First-principles data

PBEsol run on rhombohedral ordered LiTa0.5Nb0.5O3 (R3), neutral interstitial Li, 40-atom host supercell (remark: doubtful) finished: net spin magnetic moment per cell = 0.164 Bohr magnetons, largest local spin magnetic moment μ_spin = 0.040 Bohr magnetons
LDA run on Pb8Se3STe4 (I4/mmm) (remark: doubtful: it includes the strain energy of another functional's geometry) finished: E_mix (ref. Pb2SeTe and Pb2STe, both P4/mmm) = -0.637 meV/atom